DFT results

We ran Boltzmann equation in r2SCAN on BeGeP2 (#115) and found that its share of the lattice thermal conductivity that is tunnelling between modes at 300 K by the Boltzmann equation in r2SCAN is 0.05 %, its ratio of the best direction's lattice thermal conductivity to the worst's at 300 K by the Boltzmann equation in r2SCAN is 1.64, its lattice thermal conductivity in its worst direction at 300 K by the Boltzmann equation in r2SCAN is 59.07 W/(m K), its mean width of the phonons, as a share of their frequency, at 300 K by the Boltzmann equation in r2SCAN is 0.22 % and its mean lattice thermal conductivity in r2SCAN at 300 K is 84.2 W/(m K).

We ran Boltzmann equation in r2SCAN on Be2PtS3 (#115) and found that its share of the lattice thermal conductivity that is tunnelling between modes at 300 K by the Boltzmann equation in r2SCAN is 0.52 %, its ratio of the best direction's lattice thermal conductivity to the worst's at 300 K by the Boltzmann equation in r2SCAN is 7.01, its lattice thermal conductivity in its worst direction at 300 K by the Boltzmann equation in r2SCAN is 8.59 W/(m K), its mean width of the phonons, as a share of their frequency, at 300 K by the Boltzmann equation in r2SCAN is 0.30 % and its mean lattice thermal conductivity in r2SCAN at 300 K is 43.0 W/(m K).